Simulation summary

Q: What does DFT-PBEsol give for the TlNiGaF₆(11-20) surface [P312] (t_film = 10.4 Å)?
A: The net magnetic moment is 0.2 μB/atom.

Task: estimate the r²SCAN+rVV10 result for the Nb₅Cr₄Fe(101) surface [P4/mmm] (t_film = 6.0 Å).
Answer: net magnetic moment 0.9 μB/atom

Task: estimate the hybrid DFT (HSE06) result for the Fe₃Ni(0001) surface [R-3m] (t_film = 4.0 Å).
Answer: net magnetic moment 2.5 μB/atom

Q: What does vdW-DF-cx+U give for the GdFe₂B₂(100) surface [I4/mmm] (t_film = 7.2 Å)?
A: The net magnetic moment is 1.9 μB/atom.